First-principles data

Task: estimate the r2SCAN meta-GGA result for H at an interstitial site near the interface between (11-20)-oriented 4H-SiC and its SiO2 overlayer (1.8 Å into the amorphous SiO2 from interface 1, bonded to 1 O at charge +1, bonded to 1 O at charge -1) (remark: one site in one model; its rebonding leaves an atom further out short of a bond; the defect moves or rebonds away from this site; the H stays a proton, with its electrons on the stack's own atoms; its depth differs with its charge; the same calculation in HSE06 missed its lab check).
Answer: position of the +1/-1 charge transition level relative to the valence-band maximum of 4H-SiC 1.39 eV